Computed values

crystal	system	functional	remark	IR intensity per cell with the field normal to the surface [km/mol]
α-quartz SiO₂(0001) with 9.7 geminal silanols per nm²	band of the antisymmetric C-H stretch of CH3 bonded to Si (6 modes per cell) at the reacting site after the step O-H* + SiMe3(NMe2) → O-SiMe3* + HNMe2, 1.4 nm² surface cell	r²SCAN+rVV10	not checked against measurements; the product may have lower forms	16